Task: estimate the PBEsol0 result for tetragonal strontium acetylide (space group I4/mmm) (-1.2% (110) biaxial strain).
Answer: computed smallest direct gap 4.419 eV

Q: What does r2SCAN give for monoclinic Li2SnMg2Te4 (space group C2/m)?
A: The computed smallest direct gap is 1.361 eV.

Q: What does r2SCAN give for monoclinic Cd5S4Se (space group Cm) ([010] axis strained by +4.5%, remaining dimensions unchanged)?
A: The computed smallest direct gap is 1.251 eV.

Q: What does r2SCANh give for tetragonal CsCl2 (space group I4/mmm)?
A: The computed smallest direct gap is 3.298 eV.

Task: estimate the r2SCAN+D3(BJ) result for rhombohedral tungsten(IV) sulfide (-2.4% [1-100] uniaxial strain).
Answer: computed smallest direct gap 2.111 eV
Measurements on unstrained WS2 (3R, R3m) find a smallest direct gap of 2.06 eV (77 K, A exciton transition energy, exciton binding not added).

Task: estimate the PBEsol result for triclinic Mg6SO3Se2 (space group P1) (+3% (100) biaxial strain).
Answer: computed smallest direct gap 1.448 eV

Q: What does HSE06 give for HfAuIn (space group F-43m)?
A: The computed smallest direct gap is 1.189 eV and the directionally averaged hole effective mass (harmonic mean) is 0.497 m0.

Q: What does r2SCANh give for orthorhombic SrPbHf2O6 (space group Imm2) (-2% [001] uniaxial strain)?
A: The computed smallest direct gap is 4.846 eV.